Computed values

chalcopyrite zinc silicon arsenide in I-42d by DD-RSH-CAM with spin-orbit coupling => offset of the lowest direct gap above the band gap calculated with DD-RSH-CAM 0.00 eV
BaAs2O6 in P-31m by DD-RSH-CAM with spin-orbit coupling => offset of the lowest direct gap above the band gap calculated with DD-RSH-CAM 0.25 eV
alpha-PbO2-type SnO2 in Pbcn by DD-RSH-CAM with spin-orbit coupling => offset of the lowest direct gap above the band gap calculated with DD-RSH-CAM 0.00 eV
BiAsO3 in Pnn2 by DD-RSH-CAM with spin-orbit coupling => offset of the lowest direct gap above the band gap calculated with DD-RSH-CAM 0.07 eV